{"formula": "clean Pt(111)", "case": "surface Pt atom (bonded to H and 9 Pt; level with the adsorbate-free surface's top heavy atom; one of 6 alike) beside reacted GeH4 (split into GeH (on Pt) and 3 × H (on Pt)), coverage 0.94 × 10¹⁴ cm⁻²", "xc": "r2SCAN ΔSCF on r2SCAN+rVV10 geometries", "remark": "its lab check passed, but had no case like this; other products may be lower", "Pt 4f7/2 BE (vs. EF, one-point calibration to experiment) [eV]": 70.92, "Pt 4f7/2 CLS relative to the substrate component [eV]": -0.14, "Pt 4f7/2 core-level shift excluding final-state screening, relative to the same line of the substrate [eV]": -0.34, "final-state contribution to the Pt 4f7/2 core-level shift relative to the substrate peak [eV]": 0.20}